DFT results

CHGNet 0.3.0 (machine-learned potential) run on ordered Ge0.625Si0.375 (space group P3m1), -1.6% strain applied along the [11-20] axis finished: average volume per atom = 22.4 A^3/atom
r2SCAN run on TiZr2O6 (space group C222) finished: average volume per atom = 23.3 A^3/atom